Within r2SCAN, VPdSi [Pnma] is found to have a NN Pd–Si separation of 2.36 Å and a NN V–Si separation of 2.59 Å.
Within r2SCAN, ScGa2Al6 [C2/m] is found to have an intensity reflection coefficient at 450 nm of 79 %, an intensity reflection coefficient at 550 nm of 77 %, an intensity reflection coefficient at 633 nm of 76 % and an intensity reflection coefficient at 650 nm of 76 %.
Mg2Hg2RuO6 [C2/m] was studied in r2SCAN, where its me* (DOS) equals 2.1 m₀, its 300 K effective density of conduction-band states NC equals 7.7e+19 cm^-3, its separation between the lowest conduction band and the next one of the same spin equals 0.35 eV, its hole eff. mass equals 5.5 m₀, its density-of-states mass md* for holes equals 8.0 m₀ and its effective density of states for holes at T = 300 K equals 5.7e+20 cm^-3.
Within r2SCAN, Ti3SnC2 MAX phase [P63/mmc] is found to have a ⟨V_Bader⟩(Ti) of 9.1 Å^3, a ⟨V_Bader⟩(Sn) of 25.6 Å^3 and a ⟨V_Bader⟩(C) of 13.3 Å^3.
ScHf6N8 [Fm-3m] was studied in r2SCAN, where its shear modulus μ equals 185 GPa, its Young's modulus equals 447 GPa, its Poisson's ratio (μ) equals 0.21, its density equals 11.3 g cm⁻³, its K equals 254 GPa and its Ranganathan–Ostoja-Starzewski anisotropy index equals 0.09.
WMo [P4/nmm] was studied in r2SCAN, where its Drude plasma frequency equals 7.30 eV, its rms band velocity at the Fermi level equals 8.72 ×10⁵ m/s, its electrical resistivity times electron MFP equals 8.82 ×10⁻¹⁶ Ω m², its minimum unscreened plasma frequency equals 7.27 eV, its highest plasma frequency ωp in any direction equals 7.35 eV and its best-axis ρλ equals 8.50 ×10⁻¹⁶ Ω m².
Within r2SCAN, Ta5NbSn2 [P-4m2] is found to have a density of states at the Fermi level with spin-orbit coupling of 1.16 per eV per atom.
Sc4Ag3In2 [C2/m] was studied in r2SCAN, where its bare intraband plasma frequency ħω_p equals 2.76 eV, its minimum unscreened plasma energy over polarizations equals 2.54 eV, its energy of the lowest-lying plasmon equals 11.94 eV, its LSPR quality factor −ε′/ε″ (λ = 633 nm) equals 0.02, its solar absorptance αs (opaque) equals 45 % and its T_lum (film thickness 10 nm) equals 28 %.